DFT results

## free-standing Hf0.5Zr0.5O2 slab (parent phase: monoclinic P21/c, orientation: (-111), cation layers: 6), Hf and Zr in alternate planes, bare, doped with 1 N for O and 1 F for O per 44 Å² cell, dopants in the outermost cation layer
r2SCAN+rVV10 results
remark: not checked against measurements
shortest distance from N to F: 4.13 Å
mean change in the bond vectors far from the dopants: 0.00 Å